Simulation summary

near-interface O vacancy in a-SiO₂/β-Ga₂O₃(2̄01), site 6.1 Å inside β-Ga₂O₃, measured from interface 2, coordinated by 4 Ga / r2SCAN (remark: one site in one model; not converged with the cell's size; an unsure charge correction; the same calculation in HSE06 missed its lab check) / (+2/0) charge transition level above the VBM of β-Ga₂O₃ 2.17 eV
Mg on Ga's site near the interface of amorphous Al2O3 on β-Ga2O3(-201), 2.2 Å from interface 1 on the β-Ga₂O₃ side / HISS (remark: one site in one model; the same calculation in HSE06 missed its lab check) / (0/-1) charge transition level above the VBM of β-Ga₂O₃ 1.52 eV